DFT results

According to r2SCAN, Cd$_2$SSe(11-20) surface in R-3m (7.9 Å thin film) (remark: doubtful: it includes the strain energy of another functional's geometry) has a surface energy of 0.59 J/m2.
According to HSE06@PBE, beryllium cadmium tin phosphide (BeCdSn$_2$P$_4$) in I-4 has a calculated band gap of 1.38 eV.
At the PBE+D3(BJ) level, lead tin oxide (PbSn$_2$O$_3$) in P2$_1$/m shows a volume of 18.4 Å³/atom.
At the LDA level, the (11-20) face of cadmium zinc selenide (Cd$_3$ZnSe$_4$) in P3m1 (4.2 Å thin film) shows a calculated smallest direct gap of 2.296 eV.
At the r2SCAN level, the (001) face of lutetium nickel phosphide (LuNi$_4$P$_2$) in P4$_2$/mnm (7.1 Å thin film) shows a density of states within about 0.2 eV of the Fermi level of 0.819 states/eV per atom.
According to PBE+rVV10L, a 2D form of tantalum tungsten sulfide (TaWS$_4$) in C2/m (2-layer) has a work function of 5.89 eV.
At the PET-MAD-S 1.6 (machine-learned potential) level, LaPtGa intermetallic in P-62m shows an elastic constant C44 of 40.28 GPa, a highest zone-centre vibration of the computed cell of 159.0 cm⁻¹, a Poisson's ratio (Hill average) of 0.351, a longitudinal speed of sound in a polycrystal of 3.417 km/s, a transverse speed of sound in a polycrystal of 1.635 km/s and an elastic Debye temperature of 195.4 K.
At the r2SCAN level, epsilon-Sn$_2$Au(100) surface (10.6 Å thin film) shows a work function of 4.37 eV.